Computed values

At the r²SCAN+SOC level, Pb₃Y [#221] shows a density of states within about 0.2 eV of the Fermi level of 0.540 states/eV per atom, a shear modulus (Hill average) of 12.21 GPa, a Young's modulus (Hill average) of 34.09 GPa, an elastic constant C11 of 62.27 GPa, an elastic constant C12 of 50.53 GPa and an elastic constant C44 of 19.86 GPa.